Calculated properties

| Compound | Space group | Method | Formation enthalpy [eV per atom] |
|---|---|---|---|
| orthorhombic FeNiO12Ta4 | Cmmm, no. 65 | r²SCAN+U | -2.8 |
| Ba4GeAt4 | C2/m | r²SCAN+rVV10 | -1.5 |
| rhombohedral Ag2AsBPd6 | R-3, no. 148 | r²SCAN | -0.2 |
| tetragonal MgNi14Ti | P4/mmm, no. 123 | r²SCAN | -0.1 |
| monoclinic O12Tc2Y5 | C2/m, no. 12 | r²SCAN | -3.2 |
| monoclinic InP2RbSe7 | C2, no. 5 | r²SCAN+rVV10 | -0.5 |
| monoclinic BrCl3Os | P21/c, no. 14 | r²SCAN+rVV10 | -0.5 |
| orthorhombic F8O5Y6 | P21212, no. 18 | r²SCAN | -4.3 |